| Compound | Space group | Functional | Remark | Result |
|---|---|---|---|---|
| trigonal tin antimonide SnSb11 | P3m1, No. 156 | r2SCAN+rVV10 | - | CIELAB lightness 90; CIELAB red-green coordinate a* -2; b* 0.00; CIE 1976 a,b chroma 2 |
| tetragonal titanium platinum bismuth antimonide Ti3Pt4Bi2Sb2 | I-42m, No. 121 | r2SCAN | - | shortest Pt–Sb bond length 2.63 Å; shortest Ti–Pt bond length 2.64 Å; shortest Pt–Bi bond length 2.79 Å |
| hexagonal hafnium zinc tin carbide Hf4ZnSnC2 | P-6m2, No. 187 | r2SCAN | - | bare Drude plasma energy 3.81 eV; smallest eigenvalue of the unscreened plasma frequency tensor 1.44 eV; lowest plasmon frequency 16.87 eV; negative of the ratio of the real to the imaginary part of the permittivity at 633 nm 0.04; solar absorptance αs (opaque) 45 %; VLT (10 nm film) 30 % |
| rhombohedral As1 P3 Te3 Y8 | R-3m, No. 166 | r2SCAN+rVV10 | - | formation energy -1.66 eV per atom |
| tetragonal Ba5Ga2Bi intermetallic | I4/mcm, No. 140 | r2SCAN | - | density of states at the Fermi level 0.45 per eV per atom |
| Pd5Cu2Au4 | C2/m | r2SCAN | - | absorption cross section per particle volume (C_abs/V) for a small sphere immersed in water, 400 to 700 nm 20 μm²/μm³; absorption cross section per particle volume (C_abs/V) for a small sphere immersed in water, 700 to 1350 nm 4.4 μm²/μm³ |
| monoclinic Cl2 Cu2 Fr1 I1 | P2_1/m, No. 11 | HSE06 | - | calculated minimum direct energy gap 3.42 eV; calculated band gap with SOC 3.35 eV; calculated Eg^dir (with SOC) 3.35 eV |
| ErRh4B4 | I41/acd | r2SCAN | - | R(450 nm) 52 %; R(550 nm) 54 %; R(633 nm) 52 %; R(650 nm) 52 % |
| orthorhombic Nb6CrRu5 intermetallic | Cmmm, No. 65 | r2SCAN | - | Nb 4d orbital occupancy per atom 4.1; centroid of the occupied Nb 4d PDOS (EF = 0) -3.33 eV; Cr 3d orbital occupancy per atom 5.2; centroid of the occupied Cr 3d PDOS (EF = 0) -2.07 eV; Ru 4d orbital occupancy per atom 7.2; centroid of the occupied Ru 4d PDOS (EF = 0) -3.54 eV |
| orthorhombic potassium gold sulfide KAuS | Cmcm, No. 63 | r2SCAN+rVV10 | - | formation energy -0.84 eV per atom |
| MgHfRhIn | P4mm | r2SCAN | - | net magnetization 0.04 μB per atom |
| FeU2S5 | C2/c | r2SCAN | - | stiffness matrix element C46 0.4 GPa |
| monoclinic Sr4Pd2Al3 intermetallic | C2/m, No. 12 | r2SCAN | metallic, and in good metals electrons carry most of the heat | B/G ratio 1.99; longitudinal wave velocity 3.71 km s⁻¹; shear-wave speed cs 2.03 km s⁻¹; Debye velocity 2.27 km s⁻¹; θD 221 K; theoretical minimum κL 0.46 W m⁻¹ K⁻¹ |
| tetragonal chromium cobalt zinc carbide CrCo2ZnC | P4/mmm, No. 123 | r2SCAN | - | density of states at the Fermi level 0.69 per eV per atom |
| cubic thallium silver hafnium sulfide TlAg3HfS4 | P-43m, No. 215 | r2SCAN+rVV10 | - | absolute value of eQV_zz/h at the sulfur nucleus 7.31 MHz; highest NQR transition frequency for S 3.66 MHz |
| VSI | P21/m | r2SCAN+rVV10 | - | V spin moment magnitude (with SOC) 1.81 μB; net spin magnetic moment including spin–orbit interaction 2.01 μB per formula unit |